Formula & Space group & Functional & Remark & Result \\
\hline
La3In2Ge & P-3m1 & r2SCAN meta-GGA & - & DOS at the Fermi level 0.46 per eV per atom \\
Cs3Nd2HoO6 & C2/m & r2SCAN meta-GGA & 4f levels left out & energy above the convex hull 9 meV atom⁻¹; calculated density 6.70 g/cm3 \\
Cu(NH3)2Br & C2/c & r2SCAN+rVV10 & - & occupation n_4p per Br atom 5.7; occupied Br 4p band center relative to the valence band maximum -2.69 eV \\
Rh5Pt & Cmmm & r2SCAN meta-GGA & - & average volume per atom 14 Å³/atom \\
Ag2PdF7 & C2/c & r2SCAN meta-GGA & - & net spin moment 0.1 Bohr magnetons per atom \\
NiInSn3 & C2/m & r2SCAN meta-GGA & - & average volume per atom 23 Å³/atom \\
AgZn2WO6 & P2_1/c & HSE06 hybrid DFT & - & theoretical direct band gap 1.67 eV; theoretical E_gap with SO coupling 1.51 eV \\
C10H14N2O4S & P-1 & r2SCAN+rVV10 & - & stiffness matrix element C44 4.9 GPa; stiffness matrix element C55 6.6 GPa; stiffness matrix element C66 11.9 GPa; stiffness matrix element C14 -1.6 GPa; stiffness matrix element C15 3.3 GPa; stiffness matrix element C16 3.9 GPa \\
Ra2LaCu2TaO8 & P4/mmm & r2SCAN meta-GGA & - & electron effective mass in the ab plane 0.64 m_0; c-axis electron effective mass 21 m_0 \\
BiPSe4 & C2/c & r2SCAN+rVV10 & - & occupation n_6s per Bi atom 2.0; occupied Bi 6s band center relative to the valence band maximum -10.44 eV; occupation n_6p per Bi atom 2.3; occupation n_3p per P atom 2.9; occupation n_4p per Se atom 4.4; occupied Se 4p band center relative to the valence band maximum -2.26 eV \\
SrTa2F11 & Ibam & r2SCAN meta-GGA & - & average Sr Bader charge 1.78 e; average Ta Bader charge 3.09 e; average F Bader charge -0.72 e \\
Cs3MoS3 & C2/m & r2SCAN+rVV10 & - & occupation n_5p per Cs atom 6.0; occupied Cs 5p band center relative to the valence band maximum -9.11 eV; occupation n_4d per Mo atom 5.0; occupied Mo 4d band center relative to the valence band maximum -2.60 eV; occupation n_3p per S atom 5.0; occupied S 3p band center relative to the valence band maximum -2.58 eV \\
LaFeSi & P4/nmm & r2SCAN meta-GGA & - & occupation n_3p per Si atom 3.1; band center ε_3p − E_F of occupied Si states -2.78 eV \\
ScCoNiSi2 & I-4m2 & r2SCAN meta-GGA & - & average Bader volume of Sc 10.8 Å³; average Bader volume of Co 13.7 Å³; average Bader volume of Ni 13.7 Å³; average Bader volume of Si 15.0 Å³ \\
Ag3Bi4O12 & Im-3 & r2SCAN meta-GGA & - & L* 58; CIELAB a* 4; CIE b* -5; CIE 1976 a,b chroma 6 \\
U3Cu3Sn4 & I-43d & r2SCAN meta-GGA & - & average U Bader charge 1.39 e; average Cu Bader charge -0.69 e; average Sn Bader charge -0.53 e \\
Ir5Pt4 & I4/mmm & r2SCAN meta-GGA & - & ΔE_f 0.1 eV atom⁻¹ \\
Sr4ZnIn3 & P4/mmm & r2SCAN meta-GGA & - & stiffness matrix element C11 43.8 GPa; stiffness matrix element C12 21.6 GPa; stiffness matrix element C13 23.6 GPa; stiffness matrix element C33 43.9 GPa; stiffness matrix element C44 29.1 GPa; stiffness matrix element C66 29.3 GPa \\
CuUCl6 & Cm & r2SCAN+rVV10 & - & effective mass of holes in the a direction 33 m_0; hole eff. mass (b direction) 42 m_0 \\
Co2RuAl3 & P4/mmm & r2SCAN meta-GGA & - & L* 75; CIELAB a* 1; CIE b* 8; CIE 1976 a,b chroma 9 \\
TiV4Al5 & P4/mmm & r2SCAN meta-GGA & - & average Ti Bader charge 0.71 e; average V Bader charge 0.25 e; average Al Bader charge -0.34 e \\
Te4O9 & R-3 & r2SCAN+rVV10 & - & Pugh's ratio B/G 1.77; longitudinal speed of sound 3.94 km s⁻¹; shear-wave speed c_s 2.23 km s⁻¹; Debye sound velocity v_D 2.48 km s⁻¹; Debye temp. 307 K; minimum phonon thermal conductivity 0.81 W m⁻¹ K⁻¹ \\
MgIn3Sn4 & P4/mmm & r2SCAN meta-GGA & - & interband contribution to ε_2 at 3 eV 7.4; interband contribution to ε_2 at 5 eV 1.5 \\
Ca2PdGe & Amm2 & r2SCAN meta-GGA & - & shortest Pd–Ge distance 2.48 Å; shortest Ca–Ge distance 2.98 Å; shortest Ca–Pd distance 2.99 Å \\